Computed values

Compound & Space group & Method & Theoretical energy band gap [eV] \\
\hline
Nb4VC2N3 & P-6m2 & DFT (r2SCAN) & 0.0 \\